Simulation summary

Q: What does HSE06 give for GeSi5Ti3 (C2, #5)?
A: The formation energy per atom is -0.53 eV/atom.

Q: What does WC give for Co3RhRu (Cm, #8) (remark: doubtful: it includes the strain energy of another functional's geometry)?
A: The formation energy per atom is 0.14 eV/atom.

Task: estimate the MACE-MPA-0 (machine-learned potential) result for AuGaNi2 (Pmma, #51).
Answer: formation energy per atom -0.21 eV/atom

Task: estimate the vdW-DF3-opt1 result for Ag4La5Sn (P4/mmm, #123) (remark: doubtful: it includes the strain energy of another functional's geometry).
Answer: formation energy per atom -0.36 eV/atom